Computed values

We ran transition-state theory on optB88-vdW//r2SCAN+rVV10 on the reaction SiMe3(NMe2) → SiMe3* + NMe2* (SiMe3(NMe2) = (dimethylamino)trimethylsilane) on hydroxylated m-ZrO<sub>2</sub>(-111) with 4.5 bridging OH/nm² (1.33 nm² supercell, gas pressure 10 Pa) (remark: r2SCAN+rVV10 missed its lab check on sticking probabilities; includes a rearrangement of the surface; the product can fall back, so it assumes a further step that takes 1 s; the saddle may be that of another motion; with estimated vibrations) and found that its log₁₀ of the net reaction rate per surface site (s⁻¹) at 150 °C, side reactions ignored is -7.2, its log₁₀ of the net reaction rate per surface site (s⁻¹) at 250 °C, side reactions ignored is -8.8, its log₁₀ of the net reaction rate per surface site (s⁻¹) at 350 °C, side reactions ignored is -9.9 and its log₁₀ of the net reaction rate per surface site (s⁻¹) at 450 °C, side reactions ignored is -10.7.
When the reaction [C4H9N]H* + HfCp(NMe2)3 → [C4H9N]Hf(C5H5)(NMe2)2* + HNMe2 (HfCp(NMe2)3 = (cyclopentadienyl)tris(dimethylamido)hafnium) at a full inhibitor layer of butylamine (bound by BuNH2 → C4H10N* + ½ H2; 2.5 per nm²) on clean ruthenium (0001) surface (1.57 nm² supercell, gas pressure 10 Pa) is calculated with transition-state theory on rev-vdW-DF2//r2SCAN+rVV10 (remark: not checked against measurements; an unconfirmed saddle; the separated products may be too high; with estimated vibrations), the log₁₀ of the net reaction rate per surface site (s⁻¹) at 150 °C, side reactions ignored is -13.7, the log₁₀ of the net reaction rate per surface site (s⁻¹) at 250 °C, side reactions ignored is -12.4 and the log₁₀ of the net reaction rate per surface site (s⁻¹) at 350 °C, side reactions ignored is -11.5.
We ran transition-state theory on ωB97M-V//r2SCAN+rVV10 on the reaction C5H15N2OSi* + H* → C5H16N2OSi at a full inhibitor layer of tris(dimethylamino)(methyl)silane (bound by SiMe(NMe2)3 + H* → SiC5H15N2* + C2H7N; 1.8 per nm²) on amorphous Al2O3 with 7.2 OH per nm² (1.11 nm² cell) (remark: r2SCAN+rVV10 missed its lab check on layers' densities and losses; one patch of a glass that a learned potential made; the slab has a lower form) and found that its log₁₀ of the net reaction rate per surface site (s⁻¹) at 150 °C, side reactions ignored is -2.7, its log₁₀ of the net reaction rate per surface site (s⁻¹) at 250 °C, side reactions ignored is 1.7, its log₁₀ of the net reaction rate per surface site (s⁻¹) at 350 °C, side reactions ignored is 4.6 and its log₁₀ of the net reaction rate per surface site (s⁻¹) at 450 °C, side reactions ignored is 6.8.
We ran transition-state theory on r2SCAN+rVV10 on the reaction N-H* + RuCp2 → N-Ru(C5H5)* + CpH (RuCp2 = bis(cyclopentadienyl)ruthenium) at a full inhibitor layer of acetylacetone (enol) (bound by Hacac + NH2* → C5H7O2* + NH3; 3.4 per nm²) on amorphous Si3N4 with 4.3 NH2 and 4.3 NH per nm² (1.16 nm² cell, gas at 10 Pa) (remark: not checked against measurements; from a constrained structure, not a true saddle; its edge-sharing tetrahedra may be unusually reactive; one patch of a glass that a learned potential made; the final products' energy is unknown; the slab has a lower form; with estimated vibrations) and found that its log₁₀ of the net reaction rate per surface site (s⁻¹) at 150 °C, side reactions ignored is -67.0, its log₁₀ of the net reaction rate per surface site (s⁻¹) at 250 °C, side reactions ignored is -54.3 and its log₁₀ of the net reaction rate per surface site (s⁻¹) at 350 °C, side reactions ignored is -45.7.
When the reaction O-[C3H9Si]* + InMe3 → O-InMe2* + [C3H9Si]Me (InMe3 = trimethylindium) at a full inhibitor layer of (dimethylamino)trimethylsilane (bound by SiMe3(NMe2) + H* → SiC3H9* + C2H7N; 2.8 per nm²) on amorphous SiO<sub>2</sub> with 4.1×10¹⁴ OH/cm² (1.45 nm² supercell, gas pressure 10 Pa) is calculated with transition-state theory on rev-vdW-DF2//r2SCAN+rVV10 (remark: not checked against measurements; one patch of a glass that a learned potential made; the slab has a lower form; with estimated vibrations), the log₁₀ of the net reaction rate per surface site (s⁻¹) at 150 °C, side reactions ignored is -23.6, the log₁₀ of the net reaction rate per surface site (s⁻¹) at 250 °C, side reactions ignored is -19.6 and the log₁₀ of the net reaction rate per surface site (s⁻¹) at 350 °C, side reactions ignored is -16.9.
When the reaction O-[C3H9Si]* + HfCp(NMe2)3 → O-Hf(C5H5)(NMe2)2* + [C3H9Si]NMe2 (HfCp(NMe2)3 = (cyclopentadienyl)tris(dimethylamido)hafnium) at a full inhibitor layer of (dimethylamino)trimethylsilane (bound by SiMe3(NMe2) + H* → SiC3H9* + C2H7N; 2.5 per nm²), less one molecule per cell, on amorphous HfO<sub>2</sub> with 6.7×10¹⁴ OH/cm² (1.19 nm² supercell, gas pressure 10 Pa) is calculated with transition-state theory on r2SCAN+rVV10 (remark: not checked against measurements; from a constrained structure, not a true saddle; one patch of a glass that a learned potential made; other bonds change too; the true top may be higher; with estimated vibrations), the log₁₀ of the net reaction rate per surface site (s⁻¹) at 150 °C, side reactions ignored is -14.6, the log₁₀ of the net reaction rate per surface site (s⁻¹) at 250 °C, side reactions ignored is -12.8 and the log₁₀ of the net reaction rate per surface site (s⁻¹) at 350 °C, side reactions ignored is -11.5.
When the reaction Ru(dmbd)(CO)3 → Ru(dmbd)(CO)2* + CO* (Ru(dmbd)(CO)3 = tricarbonyl(2,3-dimethylbutadiene)ruthenium) at a full inhibitor layer of acetic acid (bound by AcOH → C2H3O2* + ½ H2; 6.7 per nm²), less one molecule per cell, on bare Cu(111) (1.48 nm² cell, gas at 10 Pa) is calculated with transition-state theory on optB88-vdW//r2SCAN+rVV10 (remark: not checked against measurements; a higher saddle may lie on the way; a product has no bond to the surface, and might desorb; a surface atom is drawn up, over an unknown barrier; an unconfirmed saddle; the product can fall back, so it assumes a further step that takes 1 s; with estimated vibrations), the log₁₀ of the net reaction rate per surface site (s⁻¹) at 150 °C, side reactions ignored is -23.6, the log₁₀ of the net reaction rate per surface site (s⁻¹) at 250 °C, side reactions ignored is -22.3 and the log₁₀ of the net reaction rate per surface site (s⁻¹) at 350 °C, side reactions ignored is -21.3.
When the reaction MoO2Cl2 → MoO2Cl* + Cl* at a full inhibitor layer of pyridine (bound by pyridine → C5H4N* + ½ H2; 4.7 per nm²) on clean tungsten (110) surface (1.48 nm² supercell, gas pressure 10 Pa) is calculated with transition-state theory on optB88-vdW//r2SCAN+rVV10 (remark: not checked against measurements; from a constrained structure, not a true saddle; other bonds change too; the adsorbed precursor is ionized, so this holds only at about one per cell; the inhibitors move aside, over an unknown barrier; the top may be a constrained point on the way into the layer; with estimated vibrations), the log₁₀ of the net reaction rate per surface site (s⁻¹) at 250 °C, side reactions ignored is -3.1, the log₁₀ of the net reaction rate per surface site (s⁻¹) at 400 °C, side reactions ignored is -3.3 and the log₁₀ of the net reaction rate per surface site (s⁻¹) at 550 °C, side reactions ignored is -5.2.
We ran transition-state theory on optB88-vdW//r2SCAN+rVV10 on the reaction RuO4 → RuO4* (between the inhibitors) at a full inhibitor layer of acetylacetone (enol) (bound by Hacac → C5H7O2* + ½ H2; 3.4 per nm²) on clean TiN(100) (1.78 nm² supercell, gas pressure 10 Pa) (remark: not checked against measurements; each molecule is taken to wait as the bound ion; from a constrained structure, not a true saddle; its electronic state is in doubt; other bonds change too; the adsorbed precursor is ionized, so this holds only at about one per cell; the top may be a constrained point on the way into the layer; with estimated vibrations) and found that its log₁₀ of the net reaction rate per surface site (s⁻¹) at 150 °C, side reactions ignored is -0.6, its log₁₀ of the net reaction rate per surface site (s⁻¹) at 250 °C, side reactions ignored is 1.8 and its log₁₀ of the net reaction rate per surface site (s⁻¹) at 350 °C, side reactions ignored is 3.3.
When the reaction O-H* + MoO2Cl2 → O-MoO2Cl* + HCl at a full inhibitor layer of (dimethylamino)trimethylsilane (bound by SiMe3(NMe2) + H* → SiC3H9* + C2H7N; 3.4 per nm²), less one molecule per cell, on amorphous TiO2 with 4.1 OH per nm² (1.46 nm² cell, gas at 10 Pa) is calculated with transition-state theory on HSE06-D3(BJ)//r2SCAN+rVV10 (remark: not checked against measurements; one patch of a glass that a learned potential made; with estimated vibrations), the log₁₀ of the net reaction rate per surface site (s⁻¹) at 250 °C, side reactions ignored is 1.5, the log₁₀ of the net reaction rate per surface site (s⁻¹) at 400 °C, side reactions ignored is 0.8 and the log₁₀ of the net reaction rate per surface site (s⁻¹) at 550 °C, side reactions ignored is 0.4.
We ran transition-state theory on rev-vdW-DF2//r2SCAN+rVV10 on the reaction Mo(CO)6 → Mo(CO)5* + CO* on clean platinum (111) surface (1.07 nm² supercell, gas pressure 10 Pa) (remark: this method missed its lab check on sticking probabilities; a lower, reacted state exists; its electronic state is in doubt) and found that its log₁₀ of the net reaction rate per surface site (s⁻¹) at 150 °C, side reactions ignored is 4.2, its log₁₀ of the net reaction rate per surface site (s⁻¹) at 250 °C, side reactions ignored is 4.2, its log₁₀ of the net reaction rate per surface site (s⁻¹) at 350 °C, side reactions ignored is 4.1 and its log₁₀ of the net reaction rate per surface site (s⁻¹) at 450 °C, side reactions ignored is 4.1.
When the reaction butanal → butanal* (bound by its C and its O) on Cu<sub>2</sub>O(100) with 5.6 bridging OH per 100 Å² (model for the native oxide on copper) (1.43 nm² supercell, gas pressure 10 Pa) is calculated with transition-state theory on r2SCAN+rVV10 (remark: this method missed its lab check on sticking probabilities; the product can fall back, so it assumes a further step that takes 1 s), the log₁₀ of the net reaction rate per surface site (s⁻¹) at 150 °C, side reactions ignored is -4.5, the log₁₀ of the net reaction rate per surface site (s⁻¹) at 250 °C, side reactions ignored is -6.4, the log₁₀ of the net reaction rate per surface site (s⁻¹) at 350 °C, side reactions ignored is -7.7 and the log₁₀ of the net reaction rate per surface site (s⁻¹) at 450 °C, side reactions ignored is -8.6.
When the reaction [C4H9S]* + Mo(NtBu)2(NMe2)2 → NMe2* + [C4H9S]Mo(NtBu)2(NMe2) (Mo(NtBu)2(NMe2)2 = bis(tert-butylimido)bis(dimethylamido)molybdenum) at a full inhibitor layer of butanethiol (bound by BuSH → C4H9S* + ½ H2; 5.9 per nm²), less one molecule per cell, on clean molybdenum (110) surface (1.54 nm² supercell, gas pressure 10 Pa) is calculated with transition-state theory on rev-vdW-DF2//r2SCAN+rVV10 (remark: not checked against measurements; an inhibitor lifts off the surface, over an unknown barrier; from a constrained structure, not a true saddle; its electronic state is in doubt; the final products' energy is unknown; with estimated vibrations), the log₁₀ of the net reaction rate per surface site (s⁻¹) at 150 °C, side reactions ignored is -73.4, the log₁₀ of the net reaction rate per surface site (s⁻¹) at 250 °C, side reactions ignored is -60.6 and the log₁₀ of the net reaction rate per surface site (s⁻¹) at 350 °C, side reactions ignored is -51.9.